O2V (Pmc21) / PBE (remark: not the ground state; doubtful: the cell's symmetry or starting geometry may have kept it from a lower structure) / longest distance from O to its first shell of neighbours 2.001 Å
Na12Au2CuAgO8 (Amm2) / PBE / longest distance from O to its first shell of neighbours 2.416 Å
O6Pb2SnZr (Amm2), -0.75% equibiaxial strain in (100) / PBEsol / longest distance from O to its first shell of neighbours 2.157 Å / strain normal to the (100) plane 0.533 %
YNbO4 (Cmmm), at 1.5 GPa / PBEsol / longest distance from O to its first shell of neighbours 2.042 Å / change in volume -0.834 %
RuWO5 (Amm2), -1.5% biaxial strain in the (100) plane / PBEsol / longest distance from O to its first shell of neighbours 2.083 Å / strain normal to the (100) plane 0.182 %
MoO12W3 (Amm2), [010] axis strained uniaxially by -2.4% / r²SCAN / longest distance from O to its first shell of neighbours 1.893 Å / mean transverse strain 0.920 %
Ag7InO4 (C2/m), +1.5% equibiaxial strain in (001) / PBEsol / longest distance from O to its first shell of neighbours 2.284 Å / strain normal to the (001) plane -2.666 %
Bi2MgO5 (Cmcm), under 6 GPa / PBEsol / longest distance from O to its first shell of neighbours 2.464 Å / change in volume -5.275 %
Sc3AlO6 (Cm), +1.6% uniaxial strain along [010] / PBE / longest distance from O to its first shell of neighbours 2.375 Å / mean transverse strain -0.314 %
La2Ti2O7 (Cmc21), -3.6% uniaxial strain along [010] / PBEsol / longest distance from O to its first shell of neighbours 1.992 Å / mean transverse strain 0.716 %
GeIn2O7Si (Cm), [100] axis strained uniaxially by +0.75% / PBEsol / longest distance from O to its first shell of neighbours 1.759 Å / mean transverse strain -0.241 %
O6Pb2SnTi (Pmm2), -1.2% equibiaxial strain in (001) / PBEsol / longest distance from O to its first shell of neighbours 2.225 Å / strain normal to the (001) plane 2.000 %
Ba3HfO9Zr2 (Cmmm), -1% equibiaxial strain in (001) / PBE / longest distance from O to its first shell of neighbours 2.124 Å / strain normal to the (001) plane 0.557 %
SnSi2O6 (C2), -2.4% biaxial strain in the (001) plane / PBE / longest distance from O to its first shell of neighbours 1.652 Å / strain normal to the (001) plane 1.076 %
CaCO3 (Ama2), at 2.5 GPa / PBE / longest distance from O to its first shell of neighbours 1.299 Å / change in volume -4.389 %
HfO9Pb3Ti2 (Cmmm), under 3 GPa / r²SCAN / longest distance from O to its first shell of neighbours 2.071 Å / change in volume -1.645 %